First-principles data

* SiH3SiH2 adsorbed on Si-terminated CoSi2(111) precovered with 1.3 iPr-amd per nm², 1.49 nm² cell, iPr-amd: N,N'-diisopropylacetamidinate: rev-vdW-DF2 net charge of the adsorbed species by Bader analysis -0.12 e, work function change upon adsorption, ΔΦ -0.03 eV, highest harmonic vibrational frequency of the adsorbate 2124 1/cm
* Ti(NMe2)4 adsorbed on hydroxylated β-Ga2O3(010), with 5.8 terminal OH and 5.8 bridging OH per nm², molecularly adsorbed at 0.73 per nm²: r²SCAN+rVV10 (remark: partly dissociated, with a bond stretched by over 18%; at best metastable, as a reacted form is lower in r2SCAN+rVV10) net charge of the adsorbed species by Bader partitioning 0.16 e, vacuum level shift ΔE_vac due to adsorption -0.31 eV